Simulation summary

decomposition of Al(CH$_3$)$_2$Cl* to Al(CH$_3$)Cl* + CH$_3$* on θ-phase CuAl$_2$(001) with Al termination and a dmap precoverage of 2.2/nm², 1.83 nm² cell, dmap: 1-dimethylamino-2-propoxide by rev-vdW-DF2 (remark: this method missed its lab check on clean surfaces' barriers; the surface itself rearranges; the layer rearranges into a higher form than its reference, and a lower one may exist; getting through the layer probably has a higher barrier; it binds differently on the clean surface; the clean surface's cell may differ in width) => E$_{TS}$(covered) − E$_{TS}$(clean), both relative to the gas phase 0.39 eV
the reaction Mo(CO)6* + O* → Mo(CO)5* + CO2* on Mo(321) precovered with 10.8 O per nm², 1.67 nm² cell by r2SCAN+rVV10//rev-vdW-DF2 (remark: the same calculation in rev-vdW-DF2 missed its lab check on clean surfaces' barriers; the barrier may be too high, as the path starts above the reactants' lowest state; it binds differently on the clean surface; the clean surface's cell may differ in width) => E$_{TS}$(covered) − E$_{TS}$(clean), both relative to the gas phase 7.08 eV
reaction H$_2$* → 2 H* on Ru(10-15) precovered with 2.4 Me-amd per nm², 1.69 nm² cell, Me-amd: N,N'-dimethylacetamidinate by rev-vdW-DF2 (remark: this method missed its lab check on clean surfaces' barriers; the clean surface's cell may differ in width) => E$_{TS}$(covered) − E$_{TS}$(clean), both relative to the gas phase 0.35 eV
the reaction MoH2Cp2* → MoH2(Cp)* + (Cp)* on Si-terminated tetragonal MoSi2(112) precovered with 4.8 CH3 per nm², 1.65 nm² cell by r2SCAN+rVV10//rev-vdW-DF2 (remark: the same calculation in rev-vdW-DF2 missed its lab check on clean surfaces' barriers; the surface itself rearranges; the layer rearranges into a higher form than its reference, and a lower one may exist; DFT didn't follow the whole path; it binds differently on the clean surface; the clean surface's value is doubtful) => E$_{TS}$(covered) − E$_{TS}$(clean), both relative to the gas phase 2.48 eV
reaction Ti(CH3CH(CH3)O)4* + H* → Ti(CH3CH(CH3)O)3* + CH3CH(CH3)OH* on Si-terminated C54-TiSi2(111) precovered with 13.2 H per nm², 1.82 nm² of surface per periodic cell by optB88-vdW//rev-vdW-DF2 (remark: the same calculation in rev-vdW-DF2 missed its lab check on clean surfaces' barriers; the layer has a lower arrangement that the search missed; the surface itself rearranges; the layer rearranges into a higher form than its reference, and a lower one may exist; the search may have missed a lower arrangement of the layer; may include a further rebuilding of the surface; the clean surface's value is doubtful; the barrier may be too low, as DFT didn't follow the whole path; the clean surface's cell may differ in width; it binds differently on the clean surface) => E$_{TS}$(covered) − E$_{TS}$(clean), both relative to the gas phase -0.15 eV
dissociation of adsorbed SiH$_3$Cl into adsorbed SiH$_2$Cl and H on W-covered, Si-terminated tetragonal WSi$_2$(112) (18.5 W nm⁻²), 1.24 nm² of surface per periodic cell by RPBE//rev-vdW-DF2 (remark: the surface itself rearranges; the layer rearranges into a higher form than its reference, and a lower one may exist; the layer is metastable; only an estimate, as no saddle converged; a reactant or product has no intact minimum; the clean surface's value is doubtful; it binds differently on the clean surface) => E$_{TS}$(covered) − E$_{TS}$(clean), both relative to the gas phase -2.42 eV
reaction Rh(EtCp)(cod)* → Rh(cyclo[CCH2CH2CHCHCH2CH2CH])(EtCp)* + H* on Rh(211) precovered with 1.1 (EtCp) per nm², 1.78 nm² cell, cod: 1,5-cyclooctadiene by rev-vdW-DF2 (remark: this method missed its lab check on clean surfaces' barriers; DFT didn't follow the whole path; it binds differently on the clean surface) => E$_{TS}$(covered) − E$_{TS}$(clean), both relative to the gas phase 0.50 eV
the reaction Al(CH3)2Cl* → Al(CH3)Cl* + CH3* on Al-terminated RuAl(100) precovered with 6.5 CH3 per nm², 1.07 nm² cell by rev-vdW-DF2 (remark: this method missed its lab check on clean surfaces' barriers; the saddle has no imaginary mode on a rigid slab; the layer rearranges into a higher form than its reference, and a lower one may exist; it binds differently on the clean surface) => E$_{TS}$(covered) − E$_{TS}$(clean), both relative to the gas phase 1.77 eV
surface reaction SiH$_2$I$_2$* → SiH$_2$I* + I* over CoSi(100) (Co/Si termination) at an acac coverage of 2.6 per nm², 1.56 nm² cell, acac: acetylacetonate by RPBE//rev-vdW-DF2 (remark: the clean surface's cell may differ in width) => E$_{TS}$(covered) − E$_{TS}$(clean), both relative to the gas phase 1.54 eV
reaction Ni(CH2CHCH2)(Cp)* → Ni(cyclo[CCHCHCHCH])(CH2CHCH2)* + H* on Ni/Si-terminated NiSi(111) precovered with 5.2 Cl per nm², 1.16 nm² of surface per periodic cell by optB88-vdW//rev-vdW-DF2 (remark: the same calculation in rev-vdW-DF2 missed its lab check on clean surfaces' barriers; the layer rearranges into a higher form than its reference, and a lower one may exist; the search may have missed a lower arrangement of the layer; it binds differently on the clean surface) => E$_{TS}$(covered) − E$_{TS}$(clean), both relative to the gas phase 1.17 eV
SiH$_3$Cl* → SiH$_2$Cl* + H* step on IrSi(011) with Si termination, axes b < a < c, and 10.2 F per nm² preadsorbed, 1.57 nm² of surface per periodic cell by RPBE//rev-vdW-DF2 (remark: the layer has a lower arrangement that the search missed; the saddle has no imaginary mode on a rigid slab; the surface itself rearranges; counts from the reactant's rearranged layer; the top may be too high, as its layer is in a higher form than the reactant's; the search may have missed a lower arrangement of the layer; may include a further rebuilding of the surface; DFT didn't follow the whole path; the clean surface's value is doubtful) => E$_{TS}$(covered) − E$_{TS}$(clean), both relative to the gas phase 0.40 eV
reaction Sc(Me-amd)Cp2* → Sc(CH3NC(CH3)NCH2)Cp2* + H* on Al/Sc-terminated Al3Sc(111) precovered with 15.3 Al per nm², 2.03 nm² cell, Me-amd: N,N'-dimethylacetamidinate by r2SCAN+rVV10//rev-vdW-DF2 (remark: the same calculation in rev-vdW-DF2 missed its lab check on clean surfaces' barriers; the surface itself rearranges; the layer rearranges into a higher form than its reference, and a lower one may exist; the clean surface was searched harder than the layer; only an estimate, as no saddle converged) => E$_{TS}$(covered) − E$_{TS}$(clean), both relative to the gas phase 0.66 eV
the reaction SiCl4* → SiCl3* + Cl* on Si-terminated PtSi(011) (axes b < a < c) precovered with 3.8 CH3 per nm², 1.58 nm² cell by rev-vdW-DF2 (remark: this method missed its lab check on clean surfaces' barriers; the saddle is mainly another motion than the bond's breaking; it binds differently on the clean surface) => E$_{TS}$(covered) − E$_{TS}$(clean), both relative to the gas phase -0.14 eV
SiH$_3$N(CH$_3$)$_2$(ads) → SiH$_2$N(CH$_3$)$_2$(ads) + H(ads) on TaSi$_2$(10-12) (Si termination, Br precoverage 7.9 nm⁻²), 1.53 nm² of surface per periodic cell by RPBE//rev-vdW-DF2 (remark: the layer has a lower arrangement that the search missed; the surface itself rearranges; the layer rearranges into a higher form than its reference, and a lower one may exist; may include a further rebuilding of the surface; it binds differently on the clean surface) => E$_{TS}$(covered) − E$_{TS}$(clean), both relative to the gas phase 2.82 eV
reaction Ir(EtCp)(chd)* → Ir(cyclo[C(CHCH3)CHCHCHCH])(chd)* + H* on Ir(111) precovered with 5.6 CO per nm², 1.61 nm² cell, chd: 1,3-cyclohexadiene by RPBE//rev-vdW-DF2 => E$_{TS}$(covered) − E$_{TS}$(clean), both relative to the gas phase 0.68 eV
reaction TiCpCl3* → Ti(cyclo[CCHCHCHCH])Cl3* + H* on Al-terminated γ-TiAl(110) precovered with 7.3 Cl per nm², 1.37 nm² of surface per periodic cell by r2SCAN+rVV10//rev-vdW-DF2 (remark: the same calculation in rev-vdW-DF2 missed its lab check on clean surfaces' barriers; the surface itself rearranges; the energy of spin polarization is rev-vdW-DF2's; counts from the reactant's rearranged layer; the top may be too high, as its layer is in a higher form than the reactant's; the search may have missed a lower arrangement of the layer; may include a further rebuilding of the surface; the layer is metastable; the slab's lower magnetic state isn't used) => E$_{TS}$(covered) − E$_{TS}$(clean), both relative to the gas phase 0.04 eV